a-Ga2O3, Ga atom (bonded to 4 O; 3.82 Å from the defect) at interstitial H (charge -1; as a hydroxyl; nearest metals Ga at 2.4 Å, Ga at 2.4 Å, Ga at 2.8 Å, Ga at 3.0 Å and Ga at 3.3 Å)
functional: HSE06 on r2SCAN geometries
remark: such values missed their lab check; a learned potential made the glass; metals trap two of the electrons, and in HSE06 such forms are almost never as stable as charge +1; includes a lasting rearrangement of the glass
quadrupole coupling C_Q of ⁷¹Ga: -21.8 MHz

clean NiSi(010) surface (indexed in Pnma with b as the shortest axis), Al atom (in C4H10Al; bonded to 2 C, and to 2 Ni of the surface) of reacted AlEt3 (split into C4H10Al (on Ni) and C2H5 (on Si)), coverage 0.89 per nm²
functional: PBEsol ΔSCF on r2SCAN+rVV10 geometries
remark: its lab check passed, but had no case like this; the thin slab distorts; the surface is metastable, as it has a lower form; its calibration, in a metal, may not carry over; other products may be lower
core-level Al 2p3/2 binding energy (from the Fermi level, calibrated to one measured line): 72.81 eV

an O vacancy in amorphous In-Ga oxide (In:Ga = 1:5), 180-atom sample no. 4, Fermi level at the conduction band minimum, against ½O2
functional: HSE06 (relaxed in HSE06)
remark: a learned potential made the glass; not checked against measurements
formation energy at the most stable site (charge 0): 2.63 eV

SiGe [F-43m, no. 216], knocked-on germanium atom, bonded to 4 Si, 144-atom cell at 0 K, kicked about 3° off [-1-1-1], 3° from pointing at a bonded neighbour, on a line that passes 0.1 Å from the Si atom 2.4 Å ahead, one trajectory after a recoil of 11.9 eV
functional: HSE06 on r2SCAN geometries
remark: not checked against measurements
energy stored in the relaxed damage: 7.59 eV

hydrogen-free silicon oxycarbide glass with 9 atomic percent carbon (simulated as Si42C10O64), one HCl molecule, at one cell's bottleneck, in a ring of 12 Si, 1 C and 11 O atoms, centred 2.72 Å from the nearest atom of the undisturbed glass, closest contact H to O 1.94 Å
functional: PBE0-D3(BJ) on r2SCAN+rVV10 geometries
remark: not checked against measurements; the glass is a bond-switching model; for the intact gas, which may also react with the glass; the top is approximate, as no saddle converged
barrier to permeation (highest point of the easiest path through the glass, relative to the free gas): -0.18 eV
barrier to diffusion (highest point of the easiest path through the glass, relative to the lowest site): 0.25 eV

amorphous InGaZnO4 (cooled at 270 K/ps), Zn atom (bonded to 4 O; 3.58 Å from the defect) at an O vacancy (charge 0; the missing O was bonded to 1 In and 2 Zn; nearest metals Zn at 1.7 Å, Zn at 1.7 Å, In at 2.5 Å, Ga at 3.6 Å and Zn at 3.6 Å)
functional: HSE06 on r2SCAN geometries
remark: such values missed their lab check; a learned potential made the glass
quadrupole coupling C_Q of ⁶⁷Zn: 24.4 MHz

reaction Ru(EtCp)2* + H* → Ru(EtCp)* + EtCpH* on Ru/Si-terminated CsCl-type RuSi(110), EtCpH: 1-ethylcyclopentadiene
functional: RPBE//rev-vdW-DF2
remark: this method puts whole depositions too far uphill
reaction energy (each species adsorbed separately): -0.20 eV

RuAl [Pm-3m, no. 221], point defect Mg_Ru
functional: PBEsol + defect scattering theory
remark: not checked against measurements
residual resistivity in the dilute limit: 6.78 μΩ cm per at.%

amorphous HfO2/monolayer MoS2 stack, Hf atom (bonded to 5 O at 1.96 to 2.11 Å; 3.3 Å from the defect's centre; 2.1 Å into the amorphous HfO2 from the interface) at an O dangling bond (backed by one Hf) (charge +1; 2.4 Å into the amorphous HfO2 from the interface) in a stack
functional: PBEsol ΔSCF on HSE06+D3(BJ) geometries
remark: atoms' shifts narrowly missed their lab check; one small model of the interface; atoms move off their sites; the frozen core made Hf's shifts 21% too large in test molecules
core-level Hf 4f binding-energy shift (relative to the mean line inside the amorphous HfO2 without the defect): -0.15 eV
initial-state part of the Hf 4f shift (relative to the mean line inside the amorphous HfO2 without the defect): -0.14 eV
final-state (screening) part of the Hf 4f shift (relative to the mean line inside the amorphous HfO2 without the defect): -0.01 eV

CH3N(CH3)CHO adsorbate on Cu(111)
functional: r2SCAN+rVV10//rev-vdW-DF2
remark: the same calculation in rev-vdW-DF2 missed its lab check on binding energies
harmonic free energy of adsorption at 10 Pa (200 °C): 0.37 eV
harmonic free energy of adsorption at 10 Pa (300 °C): 0.61 eV
harmonic free energy of adsorption at 10 Pa (400 °C): 0.85 eV

Hf0.5Zr0.5O2 with the monoclinic P21/c structure and 12.5% cationic substitution by Ce, clamped to the polar phase's (001) plane at -2% biaxial strain, in its own lowest orientation, one quasi-random Hf14Zr14Ce4O64 cell
functional: r2SCAN+rVV10
remark: the monoclinic phase is strongly distorted
mean Bader charge of Ce: 2.41 e
mean Bader charge of Hf: 2.72 e
mean Bader charge of Zr: 2.68 e
mean Bader charge of O: -1.33 e

bond cleavage in cyclo[C(CCO)CCHCHCH]* yielding cyclo[C(C)CCHCHCH]* and CO* on the Rh(211) slab
functional: r2SCAN+rVV10//rev-vdW-DF2
remark: not checked against measurements; the slab's lower magnetic state isn't used
reaction energy (each species adsorbed separately): -0.76 eV

wurtzite-type AlN containing Si at 6.25% of cation sites and charge-balancing cation vacancies at 2.08% of cation sites, (0001) film at -2% biaxial strain, one quasi-random Al44Si3N48 cell
functional: r2SCAN+rVV10
remark: not checked against measurements
lattice constant a: 3.033 Å
lattice constant c: 5.018 Å

a-Al2O3 with a surface OH coverage of 7.2 per nm², reaction O-[C3H9Si]* + HfCl4 → O-HfCl3* + [C3H9Si]Cl at a full inhibitor layer of (dimethylamino)trimethylsilane (bound by SiMe3(NMe2) + H* → SiC3H9* + C2H7N; 2.7 per nm²), less one molecule per cell,, 1.11 nm² cell
functional: r2SCAN+rVV10
remark: one patch of a glass that a learned potential made; the slab has a lower form
reacting Si-Cl distance at the transition state: 2.33 Å
reacting Hf-O distance at the transition state: 2.13 Å
reacting Si-O distance at the transition state: 2.11 Å
reacting Hf-Cl distance at the transition state: 2.49 Å

otherwise hydrogen-terminated Si(001) 2x1 surface, reaction SiH2I2(g) → SiH2I* + I* (dissociative adsorption) at the two atoms of one dimer (bare Si and bare Si), 2.36 nm² cell
functional: HSE06-D3(BJ)//r2SCAN+rVV10
remark: not checked against measurements
adsorption energy before reaction (negative if bound): -0.91 eV
reaction energy (from the separated reactants to the product): -3.06 eV

a vacancy of Mo in amorphous Mo2C, mean over sites
functional: RPBE on r2SCAN geometries
remark: not checked against measurements; a learned potential made the glass; sites were chosen for an easy hop of the host's atom
barrier for a neighbouring Mo atom to hop in: 0.83 eV

In2O3 (cubic, Ia-3) with 6.25% Si occupancy of the In sublattice (1.9×10²¹ cm⁻³), periodic array of neutral dopants, site beside 6 O, at the undoped r2SCAN lattice, site symmetry -3, no spin-orbit coupling
functional: HSE06 on r2SCAN geometries
remark: not checked against measurements
theoretical band gap of the undoped host: 2.587 eV

gas-phase dissociative ionization e⁻ + PhNO2 → C6H4NO2⁺ (SMILES O=[N+]([O-])c1[c]cccc1) (rearranged) + H + 2 e⁻, parent molecule: nitrobenzene
functional: CCSD(T)//ωB97X-D3(BJ)
thermochemical threshold energy at 0 K: 12.54 eV

2H-stacked MoSe2 (P63/mmc) in which arsenic substitutes for 1% of the selenium atoms (impurity density 3.2×10²⁰ cm⁻³), bulk layered crystal, periodic array of neutral dopants, at the undoped r2SCAN+rVV10 lattice, no spin-orbit coupling
functional: r2SCAN on r2SCAN+rVV10 geometries
remark: the same calculation in HSE06 missed its lab check
optical effective mass of the holes: 1.02 m_e
unscreened plasma energy: 0.662 eV

isolated slab with 10 metal-atom layers built from bulk P42/nmc Hf0.5Zr0.5O2 in the (112) orientation, indexed on a 3.6 × 3.6 × 5.2 Å cell, Hf and Zr in alternate planes, bare
functional: r2SCAN on r2SCAN+rVV10 geometries
remark: not checked against measurements; it may have no barrier to the lower form; only metastable
surface energy (mean of both faces): 1.66 J/m²
energy relative to the bulk monoclinic (P21/c) phase: 494.8 meV per cation
magnitude of the difference between its faces' vacuum levels: 0.00 eV

tetragonal (P42/nmc) Hf0.5Zr0.5O2 doped with 6.25 at.% Si (cation basis), clamped to the polar phase's (001) plane at 0% biaxial strain, in its own lowest orientation, one quasi-random Hf15Zr15Si2O64 cell
functional: HSE06 on r2SCAN+rVV10 geometries
remark: the same calculation in r2SCAN+rVV10 missed its lab check; the monoclinic phase is strongly distorted; the tetragonal cell is distorted, and is tetragonal only on average
energy relative to the monoclinic film: 15.2 meV per formula unit

V_O at the 180° domain wall parallel to (100) in the polar orthorhombic Pca2₁ phase of Hf0.5Zr0.5O2, with the tetragonal pattern kept and the polar layers in register, cations ordered in planes that alternate along c, charge +2, defect at (0.25, 0.25, 0.25) of the non-polar parent's cell, 4-fold O site, one defect per 51 Å² of wall
functional: HSE06 on r2SCAN+rVV10 geometries
remark: not checked against measurements; the periodic cell distorts the wall's potential step; the wall slides freely from some places; the fixed cell favours places midway through a step; uncorrected for its images' field, which can attract the wall
binding energy to the wall (positive if they attract): 0.495 eV

bare Mo(110), F atom (bonded to Mo; one of 2 alike) of intact adsorbed MoF6, coverage 0.89 per nm²
functional: r2SCAN on r2SCAN+rVV10 geometries
remark: at best metastable, as a reacted form is lower
Bader charge of F (ground state): -0.59 e

N(CH3)2 adsorbed on the Hf/N termination of HfN(100)
functional: rev-vdW-DF2
remark: the program warned about an electronic state
shortest bond from adsorbate N to surface Hf: 2.09 Å
C-H bond length within the adsorbate: 1.11 Å
C-N bond length within the adsorbate: 1.45 Å

single In atom on freestanding 1T-TiS2 monolayer with two S vacancies at nearest sites on opposite faces
functional: r2SCAN+rVV10
remark: not checked against measurements; the empty opening is metastable; assumes that the spin changes freely
barrier to pass through the sheet from where it lands: 1.82 eV

TiSi [Pnma, no. 62], self-supporting film (orientation (010), thickness 1.09 nm), 6 atomic layers, 300 K, current along [001]
functional: RPBE on rescaled r2SCAN geometries
remark: not checked against measurements
ballistic conductance per width: 3.86 G₀/nm
ballistic conductance per cross-sectional area: 0.272 ×10¹⁵ S/m²
ratio to the bulk's ballistic conductance per area: 1.16
ratio to the bulk's conductivity (at the same constant relaxation time): 0.607

O-site vacancy in amorphous quaternary In–Ga–Zn–O, In:Ga:Zn = 3:1:2, mean over samples
functional: HSE
remark: a learned potential made the glass; not checked against measurements
long-range migration barrier from the deepest site (charge +2): 1.46 eV

gaseous RuO, name: ruthenium monoxide
functional: ωB97M-V//ωB97X-D3(BJ)
remark: not checked against measurements
vertical electron affinity: 1.31 eV
adiabatic electron affinity: 1.32 eV
anion vertical detachment energy: 1.32 eV

F at the Σ5 symmetric tilt GB in bcc W with boundary plane (310) and tilt axis [001], interstitial, 3.15 solute atoms per nm²
functional: r2SCAN + Landauer transport
remark: this method missed its lab check on pure metals' clean boundaries; may not be converged
specific resistance added to the clean boundary's: 0.31 fΩ m²
specific resistance: 1.44 fΩ m²
mean electron reflection probability: 55.6 %
Landauer conductance per area: 0.3864 ×10¹⁵ S/m²

amorphous GaZnO_x (Ga/Zn = 1/1), Zn atom (bonded to 4 O; 3.65 Å from the defect) at an O vacancy holding one H (charge -1; as H on metal; the missing O was bonded to 2 Ga and 2 Zn; nearest metals Ga at 1.5 Å, Ga at 1.6 Å, Zn at 1.9 Å, Zn at 2.4 Å and Zn at 2.9 Å)
functional: HSE06 on r2SCAN geometries
remark: such values missed their lab check; a learned potential made the glass; metals trap two of the electrons, and in HSE06 such forms are almost never as stable as charge +1
quadrupole coupling C_Q of ⁶⁷Zn: -22.9 MHz

wurtzite-type AlN with boron substituted on 8.33% of the cation sites, stress-free, one quasi-random Al44B4N48 cell
functional: r2SCAN+rVV10
mean Born effective charge of Al (perpendicular to c): 2.53 e
mean Born effective charge of Al (along c): 2.70 e
mean Born effective charge of B (perpendicular to c): 2.35 e
mean Born effective charge of B (along c): 2.35 e
mean Born effective charge of N (perpendicular to c): -2.52 e
mean Born effective charge of N (along c): -2.67 e

gas-phase ligand exchange between MoI4 and AlCl3 to form MoClI3 and AlCl2I
functional: r2SCAN-D4//ωB97X-D3(BJ)
remark: not checked against measurements
reaction enthalpy at 298 K: 19.6 kJ/mol